DFT results

When rhombohedral ordered Mg$_{0.25}$Cd$_{0.25}$Zn$_{0.5}$Te (space group R3m) is calculated with DFT-PBEsol, the calculated minimum direct band gap is 0.901 eV.
We ran DFT-PBEsol on hexagonal Ba2 Bi2 Cu1 Li1 (space group P$\bar{6}$m2) and found that its calculated band-gap energy is 0.00 eV.
We ran HISS on tetragonal Ag2 Al3 Co1 (space group P4/mmm) (at the lattice parameters of Ir$_2$CoAl$_3$) and found that its calculated band-gap energy is 0.00 eV.
When tetragonal Ag1 Ga4 V2 (space group I4/mmm) is calculated with hybrid DFT (HSE06), the mean atomic volume is 15.6 Å³ per atom.
When zinc-blende BeSe (space group F-43m) is calculated with PBEsol on HSE06 bands + SOC, the electron mobility averaged over all directions at 300 K is 480.8 cm² V⁻¹ s⁻¹, the average electron mobility in the strained plane at 300 K is 480.8 cm² V⁻¹ s⁻¹, the electron mobility μ$_⊥$ (perpendicular to the strained plane, T = 300 K) is 480.8 cm² V⁻¹ s⁻¹, the directionally averaged hole mobility at 300 K is 241.8 cm² V⁻¹ s⁻¹, the ⟨μ$_h$⟩ in the strained plane (300 K) is 241.8 cm² V⁻¹ s⁻¹ and the hole mobility perpendicular to the strained plane at 300 K is 241.8 cm² V⁻¹ s⁻¹.
When rhombohedral In4 O9 Sr3 (space group R32) is calculated with PBEsol+D3, the mean atomic volume is 14.7 Å³ per atom.
We ran MACE-MPA-0 (machine-learned potential) on tetragonal Cu1 Ni2 Ta1 (space group I4/mmm) and found that its mean atomic volume is 12.8 Å³ per atom.
When delta-WN is calculated with optB86b-vdW, the density of states within about 0.2 eV of the Fermi energy is 0.510 states/eV per atom and the average band velocity magnitude at E$_F$ is 7.139 10⁵ m/s.
When orthorhombic Al2 As3 Ga1 (space group C222) is calculated with DFT (LDA), the E$_{form}$ is -0.42 eV atom⁻¹.
We ran hybrid DFT (HSE06) on tetragonal Cu1 In1 Se4 Si1 (space group I$\bar{4}$) (at the lattice parameters of CuGaSiSe$_4$) and found that its calculated minimum direct band gap is 2.309 eV.
When monoclinic Ga1 P2 Sr1 Tl1 (space group C2/m) is calculated with DFT (LDA) (remark: doubtful: it includes the strain energy of another functional's geometry), the energy of mixing ΔE$_{mix}$ (reference states: SrGa$_2$P$_2$ and SrTl$_2$P$_2$, both in space group R$\bar{3}$m) is -1.163 meV atom⁻¹.
When tetragonal Hf1 Mn1 Pt2 (space group I4/mmm) is calculated with PBEsol+SOC, the net spin moment is 0.92 μ_B/atom.
We ran DFT (LDA) on MoNiAl2 (space group P4mm) and found that its E$_{form}$ is -0.17 eV atom⁻¹.
When tetragonal ordered CaMnSn$_{0.75}$Ge$_{0.25}$ (space group I4mm) is calculated with DFT-PBEsol (remark: not the ground state), the ρ is 4.911 g/cm3, the mean nearest-neighbour (NN) spacing is 2.791 angstrom, the a-axis length is 6.199 angstrom, the length of lattice vector c is 14.24 angstrom and the average distance from the Ca site to its first coordination shell is 3.377 angstrom.
When tetragonal Ca1 Cu2 Ge1 Te4 (space group I$\bar{4}$2m) (-2.4% (100) biaxial strain) is calculated with DFT-PBEsol, the strain energy is 2.971 meV atom⁻¹ and the average in-plane stress (σ$_{xx}$ + σ$_{yy}$)/2 (tensile > 0) is -0.675 GPa.
When tetragonal La2 Ni1 P2 (space group I4/mmm) is calculated with HSE12s, the frequency of the lowest Γ-point optical mode (negative values denote imaginary frequencies) is 66.87 cm-1.
We ran DFT (LDA) on rhombohedral ordered Mg$_{0.4}$Hg$_{0.2}$Zn$_{0.4}$Te (space group R3m) and found that its mean atomic volume is 31.2 Å³ per atom.
We ran DFT (r2SCAN) on trigonal Cr2 Mo1 N4 V1 (space group P3m1) (+0.8% (0001) biaxial strain) and found that its mean atomic volume is 8.8 Å³ per atom.
When Ca3GaO (space group Pm-3m) (-0.8% biaxial strain in the (001) plane) is calculated with HSEsol (remark: doubtful: the k-mesh, or the interpolation on it, may be too coarse), the strain energy is 1.171 meV atom⁻¹ and the average in-plane stress (σ$_{xx}$ + σ$_{yy}$)/2 (tensile > 0) is -1.048 GPa.
When rutile VO$_2$ (space group P4$_2$/mnm) is calculated with HSE12, the net spin moment is 0.33 μ_B/atom.
We ran DFT-PBEsol on tetragonal Cu1 Li2 (space group I4/mmm) (remark: without LO-TO splitting) and found that its ω$_{max}$(Γ) is 359 cm-1.
When monoclinic ordered KAl$_{0.5}$In$_{0.5}$O$_2$ (space group P2/m) is calculated with r²SCAN+D3(BJ), the frequency of the lowest Γ-point optical mode (negative values denote imaginary frequencies) is 119.0 cm-1, the average ε$_∞$ is 3.329 and the long-wavelength index of refraction (isotropic average) is 1.825.
When rhombohedral Ir1 Lu2 Ni3 (space group R$\bar{3}$m) is calculated with LAK, the density of states within about 0.2 eV of the Fermi energy is 0.861 states/eV per atom.
When orthorhombic ordered Mg$_{0.5}$Cd$_{0.5}$Se$_{0.25}$Te$_{0.75}$ (space group Fmm2) is calculated with PET-OMAD-S (machine-learned potential) (remark: without LO-TO splitting), the ω$_{max}$(Γ) is 268 cm-1.